DFT results

- C7 Hf5 Ti2 in P-1, neutral antisite titanium on the hafnium sublattice (site 1 of 3), simulation box of 42 atoms: HSE06 electronic DOS in a window of about ±0.4 eV centered on the Fermi energy 0.101 states/eV per atom
- L12 Au3Cu, hafnium replacing copper, 1 in every 8 substituted: HSE06 electronic DOS in a window of about ±0.4 eV centered on the Fermi energy 0.299 states/eV per atom
- Ti2Ni-type Hf2Rh, neutral rhodium monovacancy, simulation box of 24 atoms: WC electronic DOS in a window of about ±0.4 eV centered on the Fermi energy 0.977 states/eV per atom
- Ga4 N3 P1 in R3m, neutral gallium monovacancy (site 2 of 4), simulation box of 32 atoms: r2SCAN+SOC electronic DOS in a window of about ±0.4 eV centered on the Fermi energy 0.199 states/eV per atom
- Ga1 Mg2 Ti1 in P4/mmm, tantalum replacing titanium, 1 in every 8 substituted: PBEsol electronic DOS in a window of about ±0.4 eV centered on the Fermi energy 0.536 states/eV per atom
- Ge1 In1 Mg2 Sr1 in I4mm: HISS electronic DOS in a window of about ±0.4 eV centered on the Fermi energy 0.211 states/eV per atom
- Bi1 Ge1 La4 Te2 in P2/m: mBEEF electronic DOS in a window of about ±0.4 eV centered on the Fermi energy 0.363 states/eV per atom
- Ge2 Ir1 in Fm-3m, silicon replacing germanium, 1 in every 16 substituted: GAM electronic DOS in a window of about ±0.4 eV centered on the Fermi energy 0.429 states/eV per atom